the gas-phase dissociative electron attachment e⁻ + InCl2(NEt2) → InCl(NEt2)⁻ + Cl; B2GP-PLYP-D3(BJ)//ωB97X-D3(BJ) (remark: not checked against measurements); thermochemical threshold at 0 K: 1.15 eV
dissociative electron capture by gaseous GeHF3 to give GeF3⁻ and atomic hydrogen; CCSD(T)//ωB97X-D3(BJ) (remark: not checked against measurements); thermochemical threshold at 0 K: -0.04 eV
the gas-phase ion-pair formation e⁻ + Nb(vinyl)Cl4 → Nb(vinyl)Cl3⁺ (rearranged) + Cl⁻ + e⁻; B2GP-PLYP-D3(BJ)//ωB97X-D3(BJ) (remark: not checked against measurements); thermochemical threshold at 0 K: 6.89 eV
gas-phase dissociative ionization e⁻ + Ge(OH)(acac) → Ge(OH) + acac⁺ (rearranged) + 2 e⁻, acac: acetylacetonato; B2GP-PLYP-D3(BJ)//ωB97X-D3(BJ) (remark: not checked against measurements); thermochemical threshold at 0 K: 12.52 eV